compound & system & theory & remark & core-level N 1s binding-energy shift (relative to N bonded to H, C and N in gaseous benzotriazole) [eV] & initial-state part of the N 1s shift (relative to N bonded to H, C and N in gaseous benzotriazole) [eV] & final-state (screening) part of the N 1s shift (relative to N bonded to H, C and N in gaseous benzotriazole) [eV] \\
\hline
fluorinated monoclinic HfO2(-111), with 18.3 F per nm² & N atom (bonded to H, N and C) of intact adsorbed benzotriazole, coverage 0.76 per nm² & r2SCAN ΔSCF on r2SCAN+rVV10 geometries & not checked against measurements; the surface is metastable, as it has a lower form; a bond of the surface opens & 1.56 & 2.76 & -1.20 \\